transition-state theory on optB88-vdW//r2SCAN+rVV10 run on amorphous Al₂O₃ with 7.2 OH/nm², MoO2Cl2 adsorbed on a full inhibitor layer of 1,2-ethanedithiol (bound by ethanedithiol + OH* → C2H5S2* + H2O; 2.7 per nm²), 1.11 nm² supercell, gas pressure 10 Pa (remark: not checked against measurements; one patch of a glass that a learned potential made; the slab has a lower form; with estimated vibrations) finished: log10 of the equilibrium fractional coverage by the intact molecule, ignoring reactions (400 °C) = -6.8
transition-state theory on rev-vdW-DF2//r2SCAN+rVV10 run on amorphous SiO₂ with 4.1 OH/nm², bis(tert-butylimido)bis(dimethylamido)molybdenum adsorbed, 1.45 nm² supercell, gas pressure 10 Pa (remark: not checked against measurements; one patch of a glass that a learned potential made; the slab has a lower form) finished: log10 of the equilibrium fractional coverage by the intact molecule, ignoring reactions (250 °C) = -6.0
transition-state theory on r2SCAN+rVV10 run on bare W(110), tricarbonyl(trimethylenemethane)ruthenium adsorbed on a full inhibitor layer of acetic acid (bound by AcOH → C2H3O2* + ½ H2; 7.4 per nm²), less one molecule per cell,, 1.48 nm² cell, gas at 10 Pa (remark: not checked against measurements; with estimated vibrations) finished: log10 of the equilibrium fractional coverage by the intact molecule, ignoring reactions (250 °C) = -11.2
transition-state theory on r2SCAN+rVV10 run on amorphous Si₃N₄ film surface with NH₂ and NH site densities of 4.3 and 4.3 nm⁻², respectively, WCl5 adsorbed on a full inhibitor layer of acetylacetone (enol) (bound by Hacac + NH2* → C5H7O2* + NH3; 3.4 per nm²), less one molecule per cell,, 1.16 nm² supercell, gas pressure 10 Pa (remark: not checked against measurements; one patch of a glass that a learned potential made; the slab has a lower form; with estimated vibrations) finished: log10 of the equilibrium fractional coverage by the intact molecule, ignoring reactions (400 °C) = -2.1
transition-state theory on optB88-vdW//r2SCAN+rVV10 run on bare Ru(0001), hexanethiol adsorbed, 1.01 nm² cell, gas at 10 Pa (remark: not checked against measurements) finished: log10 of the equilibrium fractional coverage by the intact molecule, ignoring reactions (250 °C) = 0.0